Calculated properties

monoclinic Cs2NiTe3 (cesium nickel telluride) (P2_1/m); r2SCAN+rVV10; formation energy -0.78 eV/atom
tetragonal PrIrSi (praseodymium iridium silicide) (P4/nmm), (001) surface plane; r²SCAN; surface energy 0.50 J/m2
cubic Al3 Ni1 O12 Ti1 Y3 (Ia-3); r²SCAN; bulk modulus 178 GPa
MoSeS (P-3m1); rev-vdW-DF2; formation energy -0.81 eV/atom
rhombohedral Sr3Rh2O9 (strontium rhodium oxide) (R-3c), (11-26) surface plane; r²SCAN; surface energy 0.69 J/m2
tetragonal AcRhSi3 (actinium rhodium silicide) (I4mm); r²SCAN; density 7.27 g/cm³; energy above competing phases -68 meV/atom; cohesive energy 5.38 eV/atom; states at Fermi level 0.35 per eV per atom
TlCl3 (Pnnm); r2SCAN+rVV10; volume 26.3 Å³/atom
L12 Pt3Sn (Pm-3m); LDA; density 18.55 g/cm³; energy above competing phases -67 meV/atom; states at Fermi level 0.31 per eV per atom
tetragonal La-Pt-In compound La2Pt2In (P4/mbm); r2SCAN+rVV10; shear modulus 33 GPa; Young's modulus 88 GPa
tetragonal Ba4 Cs1 Hf2 O16 Ta3 (P4/mmm); HSE06; calculated least direct gap 3.24 eV
triclinic Sc6Nb3C8 (scandium niobium carbide) (P1); r²SCAN; formation energy -0.71 eV/atom
hexagonal LaNb3O9 (lanthanum niobium oxide) (P6_3/m); r²SCAN; density 4.12 g/cm³; energy above competing phases 234 meV/atom; cohesive energy 6.66 eV/atom
orthorhombic Ti3Ge (titanium germanide) (Cmcm); r²SCAN; density 5.38 g/cm³; energy above competing phases 61 meV/atom; cohesive energy 4.91 eV/atom; states at Fermi level 0.96 per eV per atom
monoclinic Ag1 Cu1 S3 Si1 (Cc); HSE06; calculated least direct gap 2.79 eV; calculated band gap with spin-orbit coupling 2.52 eV; density 4.17 g/cm³; energy above competing phases 9 meV/atom
rhombohedral Mg4ZnSe5 (magnesium zinc selenide) (R3m); G0W0 with spin-orbit coupling; calculated band gap 3.52 eV
ZnBeS2 (R3m); HSE06; calculated least direct gap 4.48 eV
rhombohedral NaGaSnP2 (sodium gallium tin phosphide) (R3m); HSE06; calculated band gap 1.15 eV
monoclinic B1 H1 P1 (Cm), silicon-on-phosphorus substitution; a hydrogen-like model (on r2SCAN+rVV10's band mass) (remark: a hydrogen-like estimate); defect's acceptor level, above the valence-band top 0.20 eV; defect's deepest level, from the nearer band edge 0.20 eV
tetragonal Sc3V7C8 (scandium vanadium carbide) (I4/m), (100) surface plane; r²SCAN; surface energy 2.31 J/m2
orthorhombic NaZn2AlO4 (sodium zinc aluminum oxide) (Pmn2_1); r²SCAN; density 4.26 g/cm³; energy above competing phases 19 meV/atom; cohesive energy 4.57 eV/atom
Ba24AuIn16P31 (P1), carriers: holes; HSE06; hole mass in HSE06 without spin-orbit coupling, in the lightest direction 0.86 mₑ; assured density-of-states mass of the holes in HSE06 without spin-orbit coupling 2.79 mₑ; complexity factor of the holes in HSE06 without spin-orbit coupling 1.3; assured complexity factor of the holes in HSE06 without spin-orbit coupling 1.3; least vertical distance from the holes' band to the next, near its edge, in HSE06 without spin-orbit coupling 0.61 eV
monoclinic Au3InO6 (gold indium oxide) (C2/m); r²SCAN; density 9.24 g/cm³; energy above competing phases 221 meV/atom; cohesive energy 3.35 eV/atom
cubic Sc-Mg-Cu compound Sc3MgCu4 (Im-3m), (111) surface plane; r²SCAN; surface energy 1.45 J/m2
orthorhombic CaGaAlO4 (calcium gallium aluminum oxide) (Imma); r²SCAN; shear modulus 46 GPa; Young's modulus 126 GPa